PBEsol predicts that Ca₂SrBaAs₂O (#107) has an electron band mass of 0.19 mₑ.
HSE06 predicts that InCo₅ (#189) (remark: doubtful) has a formation energy from the elements of 0.0 eV atom⁻¹.
PBEsol gives MoZr₇ (#123) (on the lattice of Ta7Mo) (remark: doubtful) a phonon-limited basal-plane resistivity at room temperature of 46.33 μΩ·cm, a phonon contribution to the c-axis resistivity at room temperature of 54.99 μΩ·cm, a dimensionless electron–phonon coupling λel-ph of 2.009 and an electron mean free path (EMFP) at room temperature of 1.218 nm.
r2SCAN predicts that Ag5InF8 (C2/m) (remark: doubtful) has a harmonic average of the effective mass of holes over crystal directions of 5.901 mₑ.
HSE06 predicts that ordered Mg₀.₂₅Hg₀.₇₅S (#156) (+2.25% shear strain between [1-100] and [0001]) has a theoretical Eg (direct) of 0.980 eV, a ΔE vs. the undeformed cell of 0.631 meV atom⁻¹ and a shearing stress of 0.357 GPa.
r²SCAN+D4 gives C₄O₆ (#14) (at 8 GPa) an atomic volume of 9 Å³/atom.
HSE06 gives ordered Mg₀.₇₅Cd₀.₂₅Se (#65) a theoretical electronic band gap of 1.6 eV.
WC predicts that MgCd2ZnSe4 (R3m) has a formation energy from the elements of -0.7 eV atom⁻¹.
r2SCAN gives ZnCu₂GeTe₄ (#121) (+0.75% uniaxial strain along [100]) a lowest zone-centre optic mode frequency (negative when imaginary) of 55.32 1/cm.
r2SCAN predicts that Ga₃In₃As₄Sb₂ (#156) has an atomic volume of 28 Å³/atom.
r²SCAN+rVV10 gives In₄Sr (#139) a near-Fermi-level density of states (DOS, window half-width ≈ 0.2 eV) of 0.217 states/eV per atom.
PET-OMat-S+D3(BJ) (machine-learned potential) predicts that ordered Ca₀.₅Ba₀.₅Se (#166) has an atomic volume of 30 Å³/atom.